compound & space group & case & functional & result \\
\hline
SnSi₇ & Amm2, orthorhombic & +2.25% strain applied along the [001] axis & B3PW91 & calculated smallest direct gap 1.487 eV \\
half-Heusler HfPdSn & F-43m, cubic & (111) biaxial strain, ε∥ = +2.4%, ε⊥ = 0 & HSE06 hybrid DFT & calculated smallest direct gap 1.637 eV \\
CuSn₂GaO₄ & C2/m, monoclinic & +2% strain applied along the [001] axis & HSE12s & calculated smallest direct gap 2.518 eV; strain energy 2.863 meV per atom; tension-positive uniaxial stress 3.199 GPa \\
Mg3ZnSi2O8 & Cm & +3% uniaxial strain along [001] & HSE06 hybrid DFT & calculated smallest direct gap 5.551 eV; strain energy 7.181 meV per atom; tension-positive uniaxial stress 8.614 GPa \\